First-principles data

| Compound | Symmetry | Theory | Formation energy from the elements [eV atom⁻¹] |
|---|---|---|---|
| Li<sub>4</sub>VI<sub>6</sub>F | Cm, No. 8 | r2SCAN+U+rVV10 | -1.34 |
| Ag<sub>3</sub>PuBr<sub>2</sub>F<sub>6</sub> | C2/m, No. 12 | DFT-r2SCAN | -2.05 |
| AgCdPuO<sub>5</sub> | C2/c, No. 15 | r2SCAN+U | -1.58 |
| Li<sub>2</sub>Mo<sub>3</sub>S<sub>4</sub> | P1, No. 1 | DFT-r2SCAN | -1.08 |
| Y<sub>2</sub>CoF<sub>8</sub> | C2/m, No. 12 | r2SCAN+U | -3.87 |
| Hf<sub>2</sub>Ni<sub>3</sub>CuAl<sub>2</sub> | P3m1, No. 156 | DFT-r2SCAN | -0.59 |
| Au<sub>4</sub>In<sub>2</sub>SnSb | Fmmm, No. 69 | DFT-r2SCAN | -0.14 |
| MnPd7Te2 | I4/mmm | DFT-r2SCAN | -0.32 |
| Rb<sub>2</sub>GeTeSeS | C2/m, No. 12 | r2SCAN+rVV10 | -0.97 |
| Ti<sub>2</sub>Rh<sub>5</sub>Au | Pbam, No. 55 | DFT-r2SCAN | -0.64 |
| Gd<sub>3</sub>Al<sub>4</sub>AmO<sub>12</sub> | Pm, No. 6 | DFT-r2SCAN | -3.51 |
| FeNi<sub>9</sub>Zn<sub>2</sub> | P4/mmm, No. 123 | DFT-r2SCAN | -0.12 |